Computed values

With HSE06, we obtain for copper gallium sulfide (space group Pmc2₁) (no spin) a ΔHf of -0.72 eV atom⁻¹.
Calculations on thulium oxyselenide (space group P3̄m1) with r2SCAN yield a ΔHf of -3.48 eV atom⁻¹.